DFT results

B2GP-PLYP-D3(BJ)//ωB97X-D3(BJ) gives the gas-phase dissociation Ru(allyl)Br(CO)2 → RuBr(CO)2 + allyl (remark: not checked against measurements) a bond dissociation energy (BDE) at 0 K of 2.55 eV.